DFT results

1. NbAu2 (Cmcm), (001) surface, 4.8 Å film: LDA density of states within about 0.2 eV of the Fermi level 0.425 states/eV per atom
2. lanthanum platinum gallium silicide (La<sub>2</sub>Pt<sub>4</sub>Ga<sub>3</sub>Si) (C222), neutral Pt-site vacancy (site 3 of 3), 30-atom supercell, referenced to the pure elements: WC (remark: doubtful: it includes the strain energy of another functional's geometry) formation energy 2.73 eV
3. intermetallic Sc<sub>6</sub>Au<sub>5</sub>Ga (Cmmm): HISS density of states within about 0.4 eV of the Fermi level 0.401 states/eV per atom
4. Pb<sub>2</sub>SnSeTe<sub>2</sub> (P1), neutral Sn-on-Te antisite (site 1 of 4), 24-atom supercell, referenced to the pure elements: PET-OMat-S (machine-learned potential) formation energy 1.71 eV
5. In<sub>7</sub>As<sub>5</sub>Sb<sub>2</sub> (Immm), neutral As-site vacancy (site 1 of 3), calculated in a cell of 28 atoms: vdW-DF2 density of states within about 0.4 eV of the Fermi level 0.465 states/eV per atom
6. Zr3In2Al (P4/mmm): GGA-PBEsol density of states within about 0.4 eV of the Fermi level 0.704 states/eV per atom, shear modulus (Hill average) 51.59 GPa, Young's modulus (Hill average) 133.2 GPa, elastic constant C11 165.4 GPa, elastic constant C12 70.86 GPa, elastic constant C13 82.99 GPa
7. intermetallic TaNb<sub>6</sub>Co<sub>6</sub>(10-11) slab (R-3m), thickness t = 8.4 Å: GGA-PBEsol mean distance to the nearest neighbour 2.482 Å, distance between the film's outermost nuclei 7.501 Å, shortest distance between two atoms 2.351 Å
8. potassium nickel fluoride (K<sub>2</sub>NiF<sub>6</sub>) (Fm-3m), (110) surface plane, thickness t = 8.6 Å: HSE06 ionization potential 10.11 eV
9. AgHg2BSe4 (I-4): PET-OMat-S+D3(BJ) (machine-learned potential) bulk modulus 59 GPa
10. Hf2TiCrC4 (C2/m), (010) surface, 7.8 Å film: r²SCAN net magnetic moment 0.13 μB per atom
11. indium manganese vanadium fluoride (InMnVF<sub>6</sub>) (P312), (11-20) surface plane, thickness t = 8.2 Å: r²SCAN electron affinity 4.21 eV
12. intermetallic YGa<sub>3</sub>Al<sub>2</sub>(10-10) slab (P-3m1), thickness t = 11.7 Å: MACE-MPA-0 (machine-learned potential) surface energy 0.86 J/m²
13. intermetallic PdAu<sub>2</sub>Zn<sub>2</sub> (R-3m), neutral Au-on-Zn antisite, calculated in a cell of 35 atoms: r²SCAN density of states within about 0.4 eV of the Fermi level 0.232 states/eV per atom
14. B1 TaC, Al at the Ta position, 12.5% Al substitution: HSE06 density of states within about 0.4 eV of the Fermi level 0.254 states/eV per atom
15. Sc4SbBi3 (P2/c): GGA-PBEsol density of states within about 0.4 eV of the Fermi level 0.222 states/eV per atom, shear modulus (Hill average) 33.63 GPa, Young's modulus (Hill average) 86.32 GPa, Poisson's ratio (Hill average) 0.283
16. barium uranium manganese oxide (Ba<sub>2</sub>UMnO<sub>6</sub>) (Fm-3m): optB88-vdW+U (remark: doubtful) calculated band gap 0.00 eV
17. SrCaSi4 (P-3m1), Cd substituting for Ca, 1 in 4: LAK (remark: doubtful) substitution energy 2.24 eV
18. CdAt<sub>2</sub> (R-3m), sheet, 1-layer-thick film: PBEsol+D3 ionization potential 5.73 eV
19. cobalt aluminum silicide (Co<sub>2</sub>AlSi<sub>2</sub>) (P-3m1): SCAN+rVV10 density of states within about 0.4 eV of the Fermi level 0.322 states/eV per atom
20. intermetallic NbRh<sub>3</sub> (Pm-3m), Al at the Rh position, 8.33% Al substitution: HSEsol density of states within about 0.4 eV of the Fermi level 0.322 states/eV per atom
21. ordered SnGe<sub>1.5</sub>Si<sub>0.5</sub>N<sub>4</sub> (R3m), neutral Sn-site vacancy (4-fold site), 28-atom supercell, referenced to the pure elements: AM05 (remark: doubtful: it includes the strain energy of another functional's geometry) formation energy 7.97 eV
22. scheelite-type SrMoO4 (I41/a), Gd substituting for Mo, 1 in 4: GGA-PBEsol calculated widest gap near the Fermi level 2.417 eV, calculated gap between filled and empty levels 0.140 eV
23. yttrium zinc antimonide (Y<sub>2</sub>ZnSb<sub>4</sub>) (P-4m2), neutral Sb-site vacancy (site 2 of 3), calculated in a cell of 28 atoms: SG4 density of states within about 0.4 eV of the Fermi level 0.358 states/eV per atom
24. Ca<sub>4</sub>LaB<sub>3</sub>O<sub>10</sub> (Cm), S at the O position (site 2 of 6), site fraction 1/20: PBEsol+D3(BJ) calculated widest gap near the Fermi level 4.009 eV, calculated gap between filled and empty levels 4.009 eV